First-principles data

Q: What does r2SCAN give for a Zn atom (neighbours O at 1.87, 2.10, 2.21 and 2.30 Å; H at 1.67 Å; nearest metal Zn at 2.62 Å; 1.67 Å from the defect) at interstitial H (charge -1; as H on metal; nearest metals Zn at 1.7 Å, Zn at 1.7 Å, Zn at 2.4 Å, Zn at 2.5 Å and Zn at 3.0 Å) in amorphous InGaZnO₄ cooled from the melt at 270 K/ps (remark: not checked against measurements; a learned potential made the glass; usually not the lowest form at this charge; without the cell's charged background, about 0.2 eV higher per unit of positive charge; with the core hole its sign may differ)?
A: The initial-state Zn 1s binding-energy shift (relative to its element's mean in the defect-free film) is 0.20 eV and the initial-state Zn 1s binding-energy shift (relative to the same atom without the defect) is -0.02 eV.